Relaxed structures from a DFT study of these cases:
- the A step (close-packed, with a square microfacet) on the N-ended (111) surface of TiN (Fm-3m); unreconstructed, one layer high
- the B step (close-packed, with a triangular microfacet) on the N-ended (111) surface of TiN (Fm-3m); unreconstructed, one layer high
- the open step along [11-2] on the N-ended (111) surface of TiN (Fm-3m); unreconstructed, one layer high

They can include metastable forms, forms that only their symmetry keeps from distorting, and reference structures, such as a clean host or a free molecule. Many lattices were held, and may come from another functional.

A slab (46 N and 42 Ti atoms), relaxed in PBEsol:
88
Lattice="5.1573 0 0 -1.7191 9.2576 0 0 0 29.6" pbc="T T F"
N 1.299 9.08 6.215
N 0.483 1.36 6.557
N 3.024 2.871 6.923
Ti 2.047 7.541 7.048
Ti -0.309 9.106 7.242
Ti 3.917 1.214 7.296
N 0.418 4.338 7.361
Ti 1.295 2.672 7.715
N 2.954 5.873 7.69
N 0.461 7.255 8.049
Ti 3.829 4.093 8.113
N 3.007 8.653 8.362
N 2.152 0.863 8.735
Ti 1.231 5.406 8.676
N 4.712 2.283 9.118
Ti -1.239 6.894 9.139
N 2.154 3.728 9.495
Ti 1.323 8.364 9.633
Ti 0.39 0.538 9.914
N -0.439 5.167 9.92
Ti 2.986 2.002 10.263
N 2.155 6.611 10.342
Ti 0.408 3.439 10.68
N -0.436 8.056 10.712
N 3.864 0.258 11.111
Ti 3.01 4.88 11.085
N 1.28 1.678 11.46
Ti 0.428 6.315 11.51
N 3.853 3.108 11.849
Ti 3.019 7.75 11.894
N 1.286 4.54 12.246
Ti 0.432 9.179 12.251
Ti 4.723 1.358 12.613
N 3.869 5.979 12.658
Ti 2.148 2.795 13.029
N 1.294 7.425 13.058
Ti -0.428 4.217 13.426
N -1.281 8.863 13.441
N 3.016 1.038 13.823
Ti 2.149 5.647 13.809
N 0.432 2.472 14.207
Ti -0.428 7.088 14.224
N 3.009 3.912 14.604
Ti 2.153 8.534 14.614
Ti 1.285 0.724 14.986
N 0.43 5.346 14.996
Ti 3.866 2.17 15.376
N 3.006 6.785 15.393
Ti 1.289 3.611 15.791
N 0.423 8.22 15.777
N 4.719 0.394 16.159
Ti 3.866 5.041 16.174
N 2.144 1.833 16.542
Ti 1.29 6.463 16.571
N -0.431 3.278 16.942
Ti -1.285 7.899 16.987
Ti 3.006 0.078 17.349
N 2.152 4.718 17.354
Ti 0.419 1.508 17.706
N -0.415 6.15 17.751
Ti 3.011 2.942 18.09
N 2.158 7.58 18.14
Ti 0.428 4.378 18.515
N -0.426 9 18.489
N 3.874 1.201 18.888
Ti 3.03 5.818 18.92
N 1.284 2.647 19.258
Ti 0.452 7.256 19.337
N 3.877 4.091 19.68
Ti 3.048 8.72 19.686
Ti 2.115 0.894 19.967
N 1.285 5.529 20.105
Ti 4.677 2.364 20.461
N -1.274 6.975 20.482
Ti 2.207 3.852 20.924
N 1.286 8.395 20.865
N 0.431 0.605 21.238
Ti -0.391 5.164 21.487
N 2.978 2.003 21.551
N 0.484 3.385 21.91
Ti 2.143 6.585 21.885
N 3.02 4.919 22.239
Ti -0.478 8.044 22.304
Ti 3.747 0.151 22.358
Ti 1.391 1.717 22.552
N 0.414 6.386 22.677
N 2.955 7.898 23.043
N 2.139 0.178 23.385

A slab (34 N and 30 Ti atoms), relaxed in PBEsol:
64
Lattice="5.1573 0 0 -1.7191 9.2576 0 0 0 24.9" pbc="T T F"
N 3.024 8.442 6.211
N 2.206 0.72 6.554
N -0.407 2.234 6.916
Ti 3.771 6.903 7.044
Ti 1.415 8.466 7.239
Ti 0.481 0.575 7.294
N 2.144 3.703 7.353
Ti 3.017 2.037 7.703
N -0.479 5.233 7.684
N 2.183 6.617 8.042
Ti 0.394 3.462 8.102
N -0.429 8.015 8.358
N 3.876 0.226 8.73
Ti 2.955 4.771 8.673
N 1.279 1.645 9.118
Ti 0.483 6.261 9.139
N 3.876 3.088 9.488
Ti 3.049 7.715 9.632
N 1.284 4.529 9.913
Ti 0.402 9.147 9.907
Ti 4.703 1.362 10.24
N 3.878 5.974 10.337
Ti 2.126 2.807 10.663
N 1.284 7.422 10.716
Ti -0.422 4.259 11.089
N -1.294 8.877 11.105
N 2.998 1.036 11.446
Ti 2.148 5.686 11.504
N 0.408 2.464 11.827
Ti -0.42 7.105 11.892
N 3.002 3.905 12.232
Ti 2.15 8.539 12.277
Ti 1.288 0.719 12.623
N 0.436 5.353 12.668
Ti 3.858 2.153 13.008
N 3.03 6.794 13.073
Ti 1.29 3.571 13.396
N 0.44 8.221 13.454
N 4.732 0.381 13.795
Ti 3.86 4.999 13.811
N 2.154 1.836 14.184
Ti 1.312 6.451 14.237
N -0.44 3.284 14.563
Ti -1.265 7.896 14.66
Ti 3.036 0.111 14.993
N 2.154 4.729 14.987
Ti 0.39 1.542 15.268
N -0.438 6.169 15.412
Ti 2.956 2.997 15.761
N 2.159 7.613 15.782
Ti 0.484 4.487 16.227
N -0.438 9.032 16.17
N 3.868 1.242 16.542
Ti 3.044 5.796 16.798
N 1.255 2.641 16.858
N 3.918 4.025 17.216
Ti 0.421 7.22 17.197
N 1.295 5.555 17.547
Ti 2.957 8.683 17.606
Ti 2.023 0.792 17.661
Ti -0.333 2.354 17.856
N 3.845 7.023 17.984
N 1.232 8.538 18.346
N 0.415 0.815 18.689

A slab (47 N and 41 Ti atoms), relaxed in PBEsol:
88
Lattice="5.1573 0 0 -1.7191 9.2576 0 0 0 30" pbc="T T F"
N -0.045 8.445 6.206
N 4.349 0.542 6.577
N 1.726 2.06 6.963
Ti 3.585 8.207 7.058
Ti 2.588 0.318 7.296
N 4.292 3.542 7.348
Ti -0.004 1.83 7.683
N 1.7 5.005 7.763
Ti 2.554 3.281 8.092
N -0.924 6.517 8.151
Ti -0.045 4.749 8.49
N 1.727 7.937 8.518
N 0.853 0.07 8.754
Ti 2.506 6.14 8.99
N 3.435 1.553 9.196
Ti 0.005 7.584 9.472
N 0.849 2.998 9.557
Ti 2.556 9.061 9.905
N 3.436 4.452 9.95
Ti 1.715 1.255 10.271
N 0.853 5.886 10.332
Ti 4.287 2.704 10.666
N 3.442 7.333 10.74
Ti 1.702 4.138 11.081
N 0.854 8.767 11.09
N 0.001 0.948 11.467
Ti -0.87 5.579 11.496
N 2.571 2.381 11.85
Ti 1.729 7.026 11.901
N -0.007 3.82 12.251
Ti -0.842 8.466 12.282
Ti 3.443 0.64 12.651
N 2.573 5.258 12.653
Ti 0.855 2.071 13.027
N 0 6.7 13.055
Ti 3.437 3.508 13.413
N 2.584 8.142 13.45
N 1.723 0.323 13.837
Ti 0.861 4.941 13.813
N 4.302 1.76 14.223
Ti 3.435 6.378 14.209
N 1.721 3.194 14.609
Ti 0.858 7.816 14.615
Ti 0 0 15
N -0.86 4.629 15
Ti 2.581 1.442 15.385
N 1.717 6.064 15.391
Ti 0.003 2.88 15.791
N -0.863 7.498 15.777
Ti 2.577 4.317 16.187
N 1.715 8.934 16.163
N 0.854 1.115 16.55
Ti 0.001 5.75 16.587
N 3.438 2.557 16.945
Ti 2.583 7.187 16.973
N 0.865 4 17.347
Ti -0.005 8.618 17.349
Ti 4.28 0.791 17.718
N 3.445 5.437 17.749
Ti 1.709 2.231 18.099
N 0.867 6.876 18.15
Ti 4.308 3.678 18.504
N 3.437 8.31 18.533
N 2.584 0.491 18.91
Ti 1.736 5.119 18.919
N -0.003 1.924 19.26
Ti -0.848 6.553 19.334
N 2.585 3.372 19.668
Ti 1.723 8.003 19.729
N 0.002 4.806 20.05
Ti 0.882 0.197 20.095
N 2.589 6.26 20.443
Ti 3.433 1.674 20.528
N 0.003 7.705 20.804
Ti 0.932 3.118 21.01
N 2.585 9.188 21.246
N 1.711 1.321 21.482
Ti 3.483 4.508 21.51
N 4.362 2.74 21.849
Ti 0.884 5.976 21.908
N 1.738 4.253 22.237
Ti 3.442 7.428 22.317
N -0.854 5.716 22.652
Ti 0.851 8.94 22.704
Ti -0.147 1.051 22.942
N 1.712 7.198 23.037
N -0.911 8.715 23.423
N 3.483 0.813 23.794

A slab (35 N and 29 Ti atoms), relaxed in PBEsol:
64
Lattice="5.1573 0 0 -1.7191 9.2576 0 0 0 25.3" pbc="T T F"
N 1.673 7.807 6.202
N -0.81 9.162 6.573
N 3.444 1.422 6.958
Ti 0.145 7.569 7.054
N 0.852 2.905 7.343
Ti 2.586 8.937 7.293
Ti 1.714 1.192 7.678
N 3.418 4.37 7.76
Ti 4.271 2.646 8.086
N 0.795 5.88 8.148
Ti 1.672 4.113 8.484
N 3.444 7.298 8.514
N 0.85 8.689 8.75
Ti -0.932 5.508 8.986
N -0.007 0.914 9.191
N 2.565 2.36 9.547
Ti 1.728 6.95 9.466
N -0.003 3.815 9.944
Ti -0.879 8.426 9.91
Ti 3.439 0.624 10.265
N 2.573 5.255 10.331
Ti 0.856 2.076 10.654
N 0.003 6.699 10.738
Ti 3.424 3.508 11.08
N 2.572 8.13 11.082
N 1.719 0.31 11.455
Ti 0.844 4.948 11.497
N 4.287 1.744 11.836
Ti 3.445 6.39 11.91
N 1.713 3.187 12.239
Ti 0.883 7.831 12.287
Ti 0 0 12.65
N -0.86 4.629 12.65
Ti 2.555 1.426 13.013
N 1.725 6.07 13.061
Ti -0.007 2.867 13.39
N -0.849 7.514 13.464
Ti 2.594 4.31 13.803
N 1.719 8.948 13.845
N 0.866 1.128 14.218
Ti 0.014 5.75 14.22
N 3.436 2.559 14.562
Ti 2.582 7.181 14.646
N 0.865 4.003 14.969
Ti -0.001 8.634 15.035
Ti 4.317 0.832 15.39
N 3.441 5.443 15.356
Ti 1.71 2.308 15.834
N 0.873 6.897 15.753
N 3.445 8.343 16.109
Ti 4.37 3.75 16.314
N 2.588 0.569 16.55
N -0.006 1.959 16.786
Ti 1.766 5.145 16.816
N 2.643 3.377 17.152
Ti -0.833 6.611 17.214
N 0.02 4.888 17.54
Ti 1.724 8.065 17.622
Ti 0.852 0.321 18.007
N 2.586 6.353 17.957
Ti 3.294 1.688 18.246
N -0.005 7.836 18.342
N 4.248 0.096 18.727
N 1.765 1.451 19.098

A slab (70 N and 63 Ti atoms), relaxed in PBEsol:
133
Lattice="5.1573 0 0 0.8595 13.6178 0 0 0 30.3" pbc="T T F"
N 5.17 10.489 6.225
N 2.642 12.053 6.438
N 5.184 13.57 6.672
N 1.725 1.452 6.941
N 4.294 2.921 7.21
Ti 0.757 9.038 7.187
Ti 3.563 10.619 7.242
Ti 0.917 11.978 7.177
N 1.71 4.418 7.477
Ti 3.461 13.485 7.468
Ti 5.159 1.301 7.732
N 4.282 5.892 7.786
Ti 2.571 2.781 8
N 1.667 7.444 7.983
N 4.333 8.842 8.219
Ti 5.137 4.222 8.271
N 1.725 10.252 8.403
Ti 2.535 5.701 8.547
N 4.308 11.741 8.656
N 1.712 13.192 8.918
Ti 5.098 7.045 8.992
N 3.427 1.054 9.172
Ti 2.631 8.578 9.331
N 0.848 2.539 9.446
N 3.426 4.009 9.715
Ti 5.2 10.082 9.697
Ti 2.544 11.53 9.847
N 0.87 5.476 9.979
Ti 5.142 13.003 10.062
Ti 1.707 0.86 10.331
N 3.438 6.935 10.263
Ti 4.281 2.328 10.596
N 0.872 8.405 10.557
N 3.437 9.87 10.799
Ti 1.698 3.808 10.861
N 0.864 11.357 11.068
Ti 4.276 5.273 11.158
N 3.435 12.807 11.284
Ti 1.73 6.753 11.448
N 5.145 0.647 11.524
Ti 4.307 8.212 11.749
N 2.565 2.11 11.786
Ti 1.733 9.672 12.001
N 5.146 3.574 12.063
Ti 4.305 11.128 12.228
N 2.568 5.04 12.348
Ti 1.718 12.592 12.467
N 5.156 6.503 12.63
Ti 3.446 0.447 12.747
N 2.586 7.977 12.918
Ti 0.86 1.895 12.996
Ti 3.431 3.351 13.248
N 5.171 9.456 13.194
N 2.589 10.919 13.448
Ti 0.854 4.814 13.531
N 5.159 12.373 13.698
Ti 3.434 6.276 13.819
N 1.715 0.21 13.947
Ti 0.86 7.746 14.087
N 4.297 1.676 14.206
Ti 3.441 9.217 14.373
N 1.722 3.139 14.471
N 4.297 4.604 14.736
Ti 0.867 10.697 14.654
Ti 3.439 12.16 14.901
N 1.717 6.074 15.013
Ti 0 0 15.15
N 4.3 7.543 15.287
Ti 2.578 1.458 15.399
Ti 5.149 2.921 15.646
N 1.72 9.014 15.564
N 4.295 10.478 15.829
Ti 2.576 4.401 15.927
N 1.72 11.942 16.094
Ti 5.156 5.871 16.213
N 4.302 13.408 16.353
Ti 2.582 7.342 16.481
N 0.858 1.245 16.602
Ti 5.162 8.804 16.769
N 3.428 2.699 16.852
N 0.846 4.162 17.106
Ti 2.586 10.267 17.052
Ti 5.157 11.723 17.304
N 3.431 5.64 17.382
Ti 2.571 13.17 17.553
N 0.861 7.115 17.67
Ti 4.299 1.025 17.833
N 3.449 8.578 17.952
Ti 1.712 2.49 18.072
N 0.871 10.044 18.237
Ti 4.283 3.946 18.299
N 3.452 11.507 18.514
Ti 1.71 5.406 18.551
N 0.872 12.971 18.776
Ti 4.287 6.864 18.852
N 2.582 0.811 19.016
Ti 1.741 8.345 19.142
N 5.153 2.26 19.232
Ti 4.319 9.809 19.439
N 2.58 3.747 19.501
N 5.145 5.213 19.743
Ti 1.736 11.29 19.704
N 2.579 6.683 20.037
Ti 4.31 12.758 19.969
Ti 0.875 0.615 20.238
N 5.147 8.142 20.321
Ti 3.473 2.088 20.453
Ti 0.817 3.536 20.603
N 2.591 9.608 20.585
N 5.169 11.079 20.854
Ti 3.385 5.04 20.969
N 2.59 12.564 21.128
Ti 0.919 6.573 21.308
N 4.304 0.426 21.382
N 1.709 1.877 21.644
Ti 3.482 7.917 21.753
N 4.292 3.366 21.897
Ti 0.879 9.395 22.029
N 1.683 4.775 22.081
N 4.35 6.174 22.317
Ti 3.446 10.837 22.3
N 1.735 7.725 22.514
Ti 0.857 12.316 22.568
Ti 2.555 0.133 22.832
N 4.307 9.2 22.823
Ti 5.1 1.64 23.123
Ti 2.454 2.999 23.058
Ti 5.26 4.58 23.113
N 1.723 10.696 23.09
N 4.292 12.166 23.359
N 0.833 0.047 23.628
N 3.375 1.565 23.862
N 0.846 3.129 24.075

A slab (52 N and 45 Ti atoms), relaxed in PBEsol:
97
Lattice="5.1573 0 0 0.8595 13.6178 0 0 0 25.6" pbc="T T F"
N 1.738 10.061 6.272
N 4.367 11.622 6.486
N 1.751 13.137 6.717
N 3.449 1.016 6.983
N 0.859 2.486 7.247
Ti 2.481 8.611 7.229
Ti 2.642 11.546 7.23
Ti 5.285 10.189 7.289
N 3.433 3.983 7.51
Ti 5.189 13.052 7.515
Ti 1.728 0.869 7.773
N 0.846 5.463 7.819
Ti 4.294 2.348 8.038
N 3.393 7.016 8.022
Ti 1.7 3.794 8.302
N 0.902 8.418 8.266
N 3.449 9.824 8.453
Ti 4.252 5.271 8.578
N 0.877 11.311 8.705
Ti 1.659 6.615 9.027
N 3.435 12.758 8.965
N 5.148 0.615 9.217
Ti 4.35 8.15 9.372
N 2.568 2.099 9.485
N 5.145 3.57 9.747
Ti 1.766 9.654 9.745
Ti 4.282 11.103 9.902
N 2.59 5.039 10.004
Ti 1.716 12.573 10.115
N 5.158 6.505 10.296
Ti 3.431 0.415 10.379
Ti 0.848 1.886 10.631
N 2.596 7.98 10.597
N 5.161 9.443 10.849
Ti 3.419 3.376 10.882
N 2.587 10.924 11.12
Ti 0.837 4.845 11.184
N 5.157 12.374 11.335
Ti 3.449 6.324 11.482
N 1.711 0.216 11.577
N 4.284 1.674 11.826
Ti 0.876 7.785 11.787
N 1.702 3.129 12.086
Ti 3.46 9.242 12.059
Ti 0.868 10.704 12.303
N 4.274 4.594 12.361
Ti 3.435 12.163 12.537
N 1.713 6.068 12.649
Ti 0 0 12.8
N 4.304 7.55 12.951
Ti 2.581 1.454 13.063
N 1.743 9.024 13.239
Ti 5.149 2.914 13.297
Ti 2.557 4.375 13.541
N 4.315 10.489 13.514
Ti 5.141 5.833 13.813
N 1.732 11.944 13.774
N 4.306 13.402 14.023
Ti 2.567 7.294 14.118
N 0.86 1.244 14.265
Ti 5.18 8.773 14.416
N 3.429 2.693 14.48
Ti 2.598 10.241 14.718
N 0.856 4.175 14.751
N 3.421 5.638 15.003
Ti 5.169 11.732 14.969
Ti 2.586 13.203 15.221
N 0.858 7.113 15.304
Ti 4.301 1.045 15.485
N 3.426 8.579 15.596
Ti 1.735 2.515 15.698
Ti 4.251 3.964 15.855
N 0.872 10.048 15.853
N 3.449 11.519 16.115
Ti 1.666 5.468 16.228
N 0.868 13.003 16.383
N 2.582 0.86 16.635
Ti 4.358 7.003 16.573
N 5.14 2.307 16.895
Ti 1.765 8.347 17.022
N 2.568 3.794 17.147
N 5.115 5.2 17.334
Ti 4.317 9.824 17.298
N 2.624 6.602 17.578
Ti 1.723 11.269 17.562
N 5.171 8.155 17.781
Ti 4.289 12.749 17.827
Ti 0.827 0.566 18.085
N 2.584 9.634 18.09
Ti 0.732 3.429 18.311
Ti 3.375 2.072 18.37
Ti 3.536 5.007 18.371
N 5.158 11.132 18.353
N 2.568 12.601 18.617
N 4.266 0.481 18.883
N 1.65 1.996 19.114
N 4.279 3.557 19.328

A slab (71 N and 62 Ti atoms), relaxed in PBEsol:
133
Lattice="5.1573 0 0 0.8595 13.6178 0 0 0 30.6" pbc="T T F"
N 3.839 9.847 6.222
N 1.353 11.226 6.469
N 3.892 12.77 6.726
N 0.443 0.644 6.984
Ti 2.307 9.685 7.077
Ti 4.752 11.079 7.204
N 3.011 2.137 7.25
N 0.422 3.623 7.514
Ti 2.166 12.614 7.458
Ti 3.869 0.49 7.734
N 2.994 5.118 7.779
Ti 1.281 1.979 8.006
N 5.566 6.597 8.068
Ti 3.852 3.462 8.28
N 2.948 8.114 8.33
Ti 1.264 4.929 8.559
N 5.599 9.553 8.575
N 3.01 10.951 8.691
Ti 3.828 6.402 8.831
N 5.594 12.454 9.005
N 2.153 0.301 9.242
Ti 1.222 7.821 9.208
N 4.727 1.785 9.502
Ti 3.874 9.289 9.55
N 2.141 3.262 9.759
Ti 1.272 10.79 9.843
N 4.713 4.74 10.02
Ti 3.873 12.264 10.083
Ti 0.428 0.121 10.348
N 2.143 6.209 10.291
Ti 3.004 1.588 10.616
N 4.721 7.671 10.557
N 2.156 9.144 10.839
Ti 0.421 3.058 10.886
N 4.729 10.6 11.065
Ti 2.995 4.527 11.16
N 2.156 12.06 11.311
Ti 0.41 5.99 11.449
N 4.725 13.521 11.559
Ti 3 7.458 11.739
N 1.286 1.374 11.823
Ti 5.602 8.935 12.023
N 3.861 2.84 12.087
Ti 3.031 10.402 12.28
N 1.282 4.306 12.36
Ti 5.6 11.862 12.524
N 3.86 5.771 12.638
Ti 3.011 13.317 12.769
N 1.284 7.238 12.917
Ti 4.725 1.161 13.019
N 3.868 8.707 13.192
Ti 2.145 2.624 13.284
Ti 4.722 4.091 13.547
N 1.296 10.178 13.462
N 3.875 11.645 13.725
Ti 2.148 5.556 13.818
N 1.294 13.108 13.983
Ti 4.728 7.022 14.096
N 3.01 0.951 14.239
Ti 2.151 8.487 14.371
N 0.427 2.409 14.494
Ti 4.727 9.952 14.644
N 3.006 3.875 14.759
Ti 2.146 11.415 14.903
N 0.429 5.341 15.028
Ti 4.726 12.883 15.163
N 3.008 6.809 15.3
Ti 1.291 0.735 15.437
N 5.588 8.276 15.572
Ti 3.871 2.203 15.697
N 3.01 9.742 15.841
Ti 1.29 3.666 15.956
N 5.59 11.209 16.106
Ti 3.866 5.13 16.229
N 3.007 12.667 16.361
Ti 1.289 6.596 16.504
N 4.722 0.51 16.617
Ti 3.869 8.061 16.782
N 2.142 1.973 16.875
N 4.721 3.44 17.138
Ti 1.295 9.527 17.053
Ti 3.871 10.994 17.316
N 2.148 4.911 17.408
Ti 1.291 12.457 17.581
N 4.732 6.38 17.683
Ti 3.006 0.3 17.831
N 2.157 7.846 17.962
Ti 0.417 1.756 18.076
N 4.735 9.312 18.24
Ti 2.986 3.216 18.32
N 2.156 10.778 18.513
Ti 0.415 4.683 18.577
N 4.731 12.244 18.777
Ti 3.017 6.159 18.861
N 1.292 0.097 19.041
Ti 5.607 7.628 19.151
N 3.861 1.558 19.289
Ti 3.022 9.091 19.44
N 1.288 3.018 19.535
Ti 5.596 10.56 19.714
N 3.86 4.473 19.761
N 1.296 5.947 20.043
Ti 3.013 12.03 19.984
N 3.874 7.409 20.309
Ti 5.589 13.497 20.252
Ti 2.144 1.353 20.517
N 1.304 8.878 20.58
Ti 4.745 2.828 20.757
N 3.876 10.356 20.841
Ti 2.143 4.329 21.05
N 1.29 11.833 21.098
Ti 4.795 5.797 21.392
N 3.864 13.317 21.358
N 0.423 1.164 21.595
Ti 2.189 7.216 21.769
N 3.007 2.667 21.909
N 0.418 4.064 22.025
Ti 4.753 8.688 22.041
N 3.069 5.504 22.27
Ti 2.165 10.156 22.32
N 0.451 7.021 22.532
Ti 4.736 11.638 22.594
N 3.023 8.5 22.821
Ti 2.148 13.128 22.866
Ti 3.851 1.004 23.142
N 5.594 9.995 23.086
N 3.006 11.48 23.35
Ti 1.265 2.539 23.396
Ti 3.71 3.933 23.523
N 5.574 12.974 23.616
N 2.125 0.847 23.874
N 4.664 2.392 24.131
N 2.178 3.771 24.378

A slab (53 N and 44 Ti atoms), relaxed in PBEsol:
97
Lattice="5.1573 0 0 0.8595 13.6178 0 0 0 25.8" pbc="T T F"
N 5.562 9.415 6.218
N 3.076 10.795 6.468
N 5.616 12.335 6.726
N 2.165 0.207 6.981
Ti 4.03 9.254 7.074
N 4.732 1.698 7.243
Ti 1.319 10.644 7.203
N 2.142 3.185 7.5
Ti 3.891 12.18 7.459
Ti 0.435 0.056 7.733
N 4.715 4.683 7.763
Ti 3.002 1.546 8
N 2.13 6.166 8.053
Ti 0.414 3.03 8.268
N 4.67 7.682 8.321
Ti 2.983 4.498 8.541
N 2.165 9.122 8.571
N 4.733 10.518 8.69
Ti 0.391 5.97 8.815
N 2.158 12.02 9.011
Ti 2.944 7.388 9.195
N 4.732 13.478 9.241
N 1.29 1.343 9.495
Ti 5.599 8.856 9.544
N 3.86 2.823 9.744
Ti 2.996 10.35 9.851
N 1.274 4.303 9.998
Ti 5.597 11.826 10.08
N 3.863 5.775 10.271
Ti 3.014 13.307 10.34
N 1.285 7.239 10.541
Ti 4.727 1.161 10.617
N 3.878 8.714 10.83
Ti 2.142 2.634 10.874
Ti 4.719 4.104 11.14
N 1.293 10.168 11.059
N 3.881 11.632 11.31
Ti 2.132 5.566 11.436
N 1.287 13.087 11.553
Ti 4.716 7.034 11.731
N 3.002 0.937 11.806
Ti 2.16 8.506 12.023
N 0.419 2.404 12.062
N 2.996 3.871 12.331
Ti 4.753 9.97 12.285
Ti 2.16 11.43 12.533
N 0.422 5.341 12.61
Ti 4.726 12.885 12.781
N 3.008 6.809 12.9
Ti 1.291 0.733 13.019
N 5.595 8.277 13.19
Ti 3.857 2.188 13.267
Ti 1.264 3.647 13.515
N 3.021 9.746 13.469
N 5.598 11.214 13.738
Ti 3.857 5.112 13.777
N 3.015 12.68 13.994
Ti 1.3 6.584 14.069
N 4.73 0.531 14.247
Ti 3.885 8.052 14.364
N 2.136 1.986 14.49
N 4.723 3.45 14.741
Ti 1.298 9.514 14.66
Ti 3.875 10.984 14.926
N 2.138 4.904 14.97
Ti 1.29 12.456 15.183
N 4.732 6.379 15.259
Ti 3.003 0.311 15.46
N 2.154 7.842 15.529
Ti 0.419 1.792 15.72
N 4.742 9.315 15.802
Ti 3.021 3.268 15.949
N 2.157 10.795 16.056
Ti 0.418 4.762 16.256
N 4.727 12.274 16.305
N 1.285 0.14 16.559
Ti 3.073 6.23 16.605
N 3.859 1.598 16.789
Ti 5.626 7.648 16.985
N 1.284 3.1 17.11
N 3.852 4.495 17.229
Ti 3.034 9.12 17.259
N 1.347 5.935 17.479
Ti 5.603 10.588 17.532
N 3.887 7.452 17.747
Ti 3.015 12.072 17.8
N 1.302 8.935 18.037
Ti 5.582 13.562 18.067
Ti 2.126 1.438 18.341
N 3.874 10.432 18.3
Ti 4.698 2.974 18.597
N 1.285 11.92 18.557
Ti 1.987 4.364 18.726
N 3.852 13.411 18.819
N 0.401 1.283 19.074
N 2.941 2.823 19.332
N 0.455 4.203 19.582
